Q: What does r²SCAN molecular dynamics give for the Te PKA in Sb2Te3 (tetradymite structure, site with 3 Sb neighbours, 140 atoms, T = 0 K, r2SCAN+rVV10 lattice, knock-on along [-0.48 1 -0.52 -0.01] at 46° to the closest bond direction, path passing 0.2 Å from the Te atom 4.3 Å ahead, one run, E_PKA = 14.3 eV)?
A: The kinetic energy of the struck atom (at 80.54 fs) is 1.86 eV, the kinetic energy of the struck atom (at 119.08 fs) is 0.58 eV, the kinetic energy of the struck atom (at 179.17 fs) is 0.35 eV, the kinetic energy of the struck atom (at 261.67 fs) is 0.39 eV, the kinetic energy of the struck atom (at 396.67 fs) is 0.23 eV and the kinetic energy of the struck atom (at 591.67 fs) is 0.14 eV.

Q: What does r²SCAN molecular dynamics give for the S PKA in WS2 (2H polytype, 3-fold W-coordinated, 150-atom supercell at 0 K, r2SCAN+rVV10 lattice constants, recoil along [-0.18 -0.82 1 0.12], 50° from the nearest bond direction, impact parameter 0.8 Å to the W atom 3.9 Å ahead, single trajectory at a 11.9 eV recoil)?
A: The kinetic energy of the struck atom (at 442.15 fs) is 0.26 eV.

Q: What does r²SCAN molecular dynamics give for a recoiling S atom in MoS2 (2H polytype, bonded to 3 Mo, 150-atom cell at 0 K, at r2SCAN+rVV10's lattice, kicked about 3° off the line of one of its bonds, towards that neighbour, 3° from pointing at a bonded neighbour, 47° from the c axis, on a line that passes 0.1 Å from the Mo atom 2.4 Å ahead, one trajectory after a recoil of 24.8 eV)?
A: The kinetic energy of the struck atom (at 3.71 fs) is 22.53 eV, the kinetic energy of the struck atom (at 5.69 fs) is 18.06 eV, the kinetic energy of the struck atom (at 7.98 fs) is 9.05 eV, the kinetic energy of the struck atom (at 12.42 fs) is 0.65 eV, the kinetic energy of the struck atom (at 18.01 fs) is 7.20 eV and the kinetic energy of the struck atom (at 26.26 fs) is 7.73 eV.

Q: What does r²SCAN molecular dynamics give for the Al PKA in AlAs (space group F-43m, no. 216) (17.2 eV transferred to an atom coordinated to 4 As, single event, 144 atoms per cell, 0 K, initial momentum along [1 1 0.17], 28° off the direction to a bonded atom, Al lying 4.0 Å downrange at a lateral offset of 0.5 Å)?
A: The kinetic energy of the struck atom (at 36.48 fs) is 6.49 eV, the kinetic energy of the struck atom (at 54.83 fs) is 1.40 eV, the kinetic energy of the struck atom (at 81.4 fs) is 1.06 eV, the kinetic energy of the struck atom (at 123.01 fs) is 1.04 eV, the kinetic energy of the struck atom (at 184.17 fs) is 0.76 eV and the kinetic energy of the struck atom (at 273.57 fs) is 0.09 eV.